Computed values

BN [F-43m], Ti on B's site | r2SCAN with HSE06 band edges (remark: less sure for a partly filled d or f shell; the host's gap may be too narrow; this method missed its lab check) | transition level above valence band (+1/0) 3.65 eV | transition level below conduction band (+1/0) 2.14 eV | transition level above valence band (0/-1) 5.56 eV | transition level below conduction band (0/-1) 0.23 eV
gas-phase dissociative electron attachment e⁻ + ZrEt4 → ZrEt3 + C2H5⁻ | r2SCAN-D4//ωB97X-D3(BJ) (remark: not checked against measurements) | thermochemical threshold energy at 0 K 3.14 eV
gaseous Zn(dmae), name: (2-dimethylaminoethoxo)zinc | PBE0-D3(BJ)//ωB97X-D3(BJ) (remark: not checked against measurements; the ion is at best metastable) | adiabatic ionization energy 6.59 eV
diamond cubic Si [Fd-3m], substitutional Cu (CuSi), charge +1, spin 1, about C3v symmetry, nucleus: Si with 4 Si at 2.35 to 2.38 Å, 5.87 Å from the atom with the most spin, mean of 3 alike | r2SCAN on HSE06 geometries (remark: the ground state is unsure) | net spin on the atom (in its Voronoi cell) 0.023 electrons
the reaction PH3* → PH2* + H* on Si-terminated CoSi2(111) | r2SCAN+rVV10//rev-vdW-DF2 (remark: the same calculation in rev-vdW-DF2 missed its lab check) | activation barrier from the adsorbed reactant 0.94 eV | energy of the transition state relative to the gas-phase reactant -0.63 eV
amorphous Al2O3 with 7.2 OH per nm², inhibitor layer of chlorotrimethylsilane (bound by SiMe3Cl + H* → SiC3H9* + HCl), 1.11 nm² cell | rev-vdW-DF2//r2SCAN+rVV10 (remark: r2SCAN+rVV10 missed its lab check on layers' densities and losses; one patch of a glass that a learned potential made; the slab has a lower form) | reaction energy per added molecule (from 0 to 0.9 per nm²) -0.33 eV | reaction energy per added molecule (from 0.9 to 1.8 per nm²) -0.34 eV | reaction energy per added molecule (from 1.8 to 2.7 per nm²) -0.21 eV | reaction energy per added molecule (from 2.7 to 3.6 per nm²) 0.53 eV
amorphous multicomponent oxide with In, Ga and Zn cations in a mole ratio of 1:2:1, O atom (neighbours Ga at 1.87 Å (which has 4 O), In at 2.11 Å (5 O), In at 2.22 Å (6 O), In at 2.58 Å (4 O); 2.07 Å from the defect) at an O vacancy (charge 0; the missing O was bonded to 3 In and 1 Ga; nearest metals In at 1.3 Å, Ga at 2.0 Å, In at 2.4 Å, In at 2.5 Å and Zn at 3.1 Å), 1 eV broadening, energy scale calibrated to ZnO's measured peak | LAK with a full core hole on r2SCAN geometries (remark: not checked against measurements; a learned potential made the glass) | peak cross-section of the O K-edge absorption (1st of 3 peaks) 1.22 Mb | peak cross-section of the O K-edge absorption (2nd of 3 peaks) 0.61 Mb | peak cross-section of the O K-edge absorption (3rd of 3 peaks) 0.76 Mb
slab model of the orthorhombic Pca21 HfO2 (101) surface (free-standing, 8 cation layers), polar axis c, with 4 H2O taken up on each face and 1 × (H⁺ taken off on the positive face and H⁺ added on the negative face) per 36 Å² cell | r2SCAN+rVV10 (remark: not checked against measurements) | surface stress along the cell's 5.01 Å edge (positive if tensile) 0.27 N/m | surface stress perpendicular to the cell's 5.01 Å edge (positive if tensile) 0.07 N/m | magnitude of the shear surface stress along the cell's 5.01 Å edge 0.51 N/m
NH2/NH-terminated β-Si3N4(0001) (6.0 NH2/nm², 6.0 NH/nm²), etch step (*N)2(*NH)SiH + HF(g) → (*N)2(*NH)SiF + H2(g) (HF replacing H), 1.50 nm² cell | transition-state theory on HSE06-D3(BJ)//r2SCAN+rVV10 with a ωB97M-V cluster correction (remark: r2SCAN+rVV10 missed its lab check on barriers) | log10 of the rate of crossing the barrier in s⁻¹ (from the gas at 1 Torr, per free site, 25 °C) -16.6 | log10 of the rate of crossing the barrier in s⁻¹ (from the gas at 1 Torr, per free site, 250 °C) -8.3 | log10 of the rate of crossing the barrier in s⁻¹ (from the gas at 1 Torr, per free site, 600 °C) -3.7 | log10 of the rate constant of crossing the barrier in s⁻¹ (from the adsorbed state, 25 °C) -14.2 | log10 of the rate constant of crossing the barrier in s⁻¹ (from the adsorbed state, 250 °C) -2.6 | log10 of the rate constant of crossing the barrier in s⁻¹ (from the adsorbed state, 600 °C) 3.6
bare rutile TiO2(110), etch step PF3(g) → F (on 1 Ti) + PF2 (on 1 O and 1 Ti) (PF3 breaking its P-F bond), 1.15 nm² cell | r2SCAN+rVV10 (remark: not checked against measurements; sensitive to the slab's thickness) | activation barrier (from the adsorbed state) 0.92 eV | transition-state energy (relative to the separated reactants) 0.26 eV | reverse barrier 1.98 eV | overall barrier (largest rise from any state to a later one) 0.92 eV
the gas-phase reaction WCl(OiPr)5 → WCl(OiPr)4 + OiPr | PBE0-D3(BJ) | W-O distance to the leaving ligand in the reactant 1.890 Å | total Wiberg-Mayer bond order to the leaving ligand 0.89 | relaxed force constant of the bond that breaks 328 N/m | Bader charge on the leaving ligand in the reactant -0.52 e | electronic dissociation energy to unrelaxed fragments 430 kJ/mol
H at an interstitial site in amorphous In-Ga-Zn oxide (In:Ga:Zn = 1:3:6 at. ratio), 154-atom sample no. 6 | DD-PBE0 + transition-state theory with r2SCAN prefactors (remark: a learned potential made the glass; the activation energy is too high, to judge by measurements) | activation energy of the defect's diffusivity (charge +1, 100 to 400 °C) 0.95 eV | log10 of the diffusivity's Arrhenius prefactor in cm²/s (charge +1, 100 to 400 °C) -1.4
gas-phase reaction Ru(C2H5)Cp(CO)2 → RuCp(CO)2 + C2H5 | RPBE//PBE0-D3(BJ) (remark: not checked against measurements) | reaction enthalpy at 298 K 172.4 kJ/mol
HfZrO4 [Pc], H in an interstitial position (H_i), an ordered alloy, in the lowest form on its migration path | r²SCAN (remark: a rival form or path lies close; not checked against measurements) | relaxation volume (charge -1, Fermi level at the valence band top) 3.1 Å³ | relaxation volume (charge -1, Fermi level at the conduction band bottom) 1.0 Å³
reaction Rh(acac)2* → Rh(CH3C(O)CHC(CH2)O)(acac)* + H* on Si-terminated MnP-type RhSi(011) (axes b < a < c), acac: acetylacetonate | RPBE//rev-vdW-DF2 | activation barrier from the adsorbed reactant 0.98 eV
orthorhombic Pca2_1 HfO2 with Al and Ti on 6.25% and 3.12% of the cation sites and compensating V_O on 1.56% of the O sites, stress-free, one quasi-random Hf29Al2TiO63 cell, uniform polarization reversal with oxygen crossing the cation planes, through Pbcm | PBEsol (remark: the same calculation in r2SCAN+rVV10 missed its lab check; real films switch at far lower fields) | intrinsic coercive field from the path's steepest slope (forward) 18.1 MV/cm | intrinsic coercive field from the path's steepest slope (backward) 15.4 MV/cm
an extra Al atom in amorphous silicon oxycarbide with 9% C and no H, charge +3, mean over cells' lowest sites | r²SCAN (remark: this method missed its lab check; the glass is a bond-switching model) | distance from Al to its nearest atom 1.73 Å
amorphous InGaZnO4 of low density (5.24 g/cm³), In atom (neighbours O at 2.07, 2.10, 2.13, 2.16 and 2.32 Å; nearest metal Zn at 2.97 Å; 4.09 Å from the defect) at an O vacancy holding two H (charge +1; as one H on metal and a hydroxyl; the missing O was bonded to 1 In, 1 Ga and 1 Zn; nearest metals Ga at 1.7 Å, Zn at 2.0 Å, Zn at 2.9 Å, In at 3.0 Å and In at 3.6 Å) | r²SCAN (remark: a learned potential made the glass) | net s spin on the atom (in its PAW sphere) 0.009 electrons | net p spin on the atom (in its PAW sphere) 0.003 electrons | net d spin on the atom (in its PAW sphere) 0.001 electrons
the aqueous cleavage of the Si-C bond of Si(OH)2F-CH3 (a cluster model of a low-k organosilicate) by HF2⁻, 3 further explicit waters, etchant at 1 mol/L, an alternative to the lowest path found, associative path | LC-ωPBE-D3(BJ)/SMD//B3LYP-D4 (remark: this method missed its lab check) | Gibbs energy barrier at 25 °C (largest rise from the reactants or any minimum reached first) 150.4 kJ/mol
elementary step Al(C2H5)3* + ScCl3* → Al(C2H5)3Cl* + ScCl2* on Al/Sc-terminated Al3Sc(111) | RPBE//rev-vdW-DF2 (remark: this method puts whole depositions too far uphill) | reaction energy (each species adsorbed separately) 0.87 eV
Re substituting for Mo at the Σ5 (310)[001] symmetric tilt grain boundary in bcc Mo, one Re atom per 0.31 nm² of boundary, pulled along its normal at 0 K with the lateral lattice held, 52-site bicrystal 5.2 Å across at its narrowest with boundaries 13 Å apart, strain counted from the clean bicrystal's length, tension positive | PBEsol (remark: not fully relaxed) | normal stress (at 14.25% strain) 18.6 GPa | normal stress (at 15% strain) 20.3 GPa
RhAl [Pm-3m], shear displacement of 1/2[1-11] across the (110) slip plane, under 3% tensile strain along the plane's normal, counting the work against that constant stress | r²SCAN (remark: not checked against measurements) | greatest restoring stress (relaxed only along the normal) 9.91 GPa | fault energy after the whole slip (relaxed only along the normal) 979 mJ/m²
SiH3(NMe2) adsorbed on bare GaAs(110), coverage 0.74 per nm², intact | r2SCAN+rVV10 (remark: this method missed its lab check) | adsorption energy (negative if bound) -0.96 eV
amorphous multicomponent oxide with In, Ga and Zn cations in a mole ratio of 5:1:3, In atom (neighbours O at 2.03, 2.05, 2.14, 2.16 and 2.46 Å; nearest metal Zn at 2.90 Å; 4.42 Å from the defect) at an O vacancy (charge +1; the missing O was bonded to 2 In, 1 Ga and 1 Zn; nearest metals Ga at 1.8 Å, Zn at 2.0 Å, In at 2.5 Å, In at 3.0 Å and Ga at 3.5 Å) | LAK on r2SCAN geometries (remark: not checked against measurements; a learned potential made the glass; the isotropic part lacks core polarization; this form is never the stable one in HSE06) | isotropic ¹¹⁵In hyperfine coupling -27.8 MHz | principal ¹¹⁵In hyperfine value (smallest in size) -26.9 MHz | principal ¹¹⁵In hyperfine value (middle in size) -27.9 MHz | principal ¹¹⁵In hyperfine value (largest in size) -28.4 MHz
gaseous Ti(SH)2, name: bis(sulfanyl)titanium | B2GP-PLYP-D3(BJ)//ωB97X-D3(BJ) (remark: not checked against measurements; spin-contaminated) | vertical electron affinity 0.96 eV
PH* + * → H* + P* on Al-terminated RuAl(100), with * a surface site | harmonic transition-state theory on rev-vdW-DF2 (remark: this method missed its lab check on barriers) | log10 of the forward rate constant in s⁻¹ (200 °C) 12.1 | log10 of the forward rate constant in s⁻¹ (300 °C) 12.3 | log10 of the forward rate constant in s⁻¹ (400 °C) 12.4 | log10 of the backward rate constant in s⁻¹ (300 °C, per site at unit coverages) 6.1
body-centered cubic Mg | PBEsol (remark: not checked against measurements; the lattice has imaginary phonons at 295 K in one or more functionals) | Fermi surface area summed over both spins 36.5 Å⁻² | mean Fermi velocity 12.5 ×10⁵ m/s | density of states at the Fermi level 0.422 states/(eV atom)
gaseous W(C2Me2)(CO)4, name: (2-butyne)tetracarbonyltungsten | ωB97X-D3(BJ) | shortest W-C distance (center to ligand) 2.012 Å | longest W-C distance (center to ligand) 2.087 Å | smallest C-W-C angle 84 degrees | largest C-W-C angle 162 degrees | smallest C-W-C2Me2 angle 99 degrees | largest C-W-C2Me2 angle 130 degrees
SiH2Cl2(ads) on W(110) | RPBE//rev-vdW-DF2 (remark: the same calculation in rev-vdW-DF2 missed its lab check on binding energies; some starts fell apart, so it may be short-lived) | harmonic free energy of adsorption at 10 Pa (200 °C) -0.58 eV | harmonic free energy of adsorption at 10 Pa (300 °C) -0.31 eV | harmonic free energy of adsorption at 10 Pa (400 °C) -0.06 eV
W((CH3)3CN)2(CH3NCH2)(N(CH3)2) adsorbed on Si-terminated tetragonal WSi2(112) | RPBE//rev-vdW-DF2 (remark: the same calculation in rev-vdW-DF2 missed its lab check) | formation energy (against W(s), CH4(g), NH3(g) and H2(g)) 13.11 eV
non-crystalline SiO2 with 4.1 surface OH per nm², reaction O-H* + (O)2SiH(NMe2)* → (O)3SiH* + HNMe2 (later ligand exchange; following O-H* + SiH(NMe2)3 → O-SiH(NMe2)2* + HNMe2 and then O-H* + O-SiH(NMe2)2* → (O)2SiH(NMe2)* + HNMe2; the grafted Si is bonded to two O of the surface), 1.45 nm² cell | ωB97M-V//r2SCAN+rVV10 (remark: r2SCAN+rVV10 missed its lab check on barriers; may be largely strain; one patch of a glass that a learned potential made) | activation barrier 0.68 eV | reverse barrier (from the adsorbed products) 0.50 eV | overall barrier (largest rise from any state to a later one, desorption included) 1.77 eV
one Mg atom filling a single Mo vacancy 3.1 Å beneath the Si-terminated (112) facet of tetragonal-phase MoSi2 | rev-vdW-DF2 (remark: a host atom moved far off its site) | height of Mg above the clean surface's top atoms -2.76 Å | displacement of Mg from the lattice site 0.32 Å | distance from Mg to the nearest Si 2.69 Å | distance from Mg to the nearest Mo 3.01 Å | Bader charge of Mg 1.54 e | largest displacement of a host atom 1.46 Å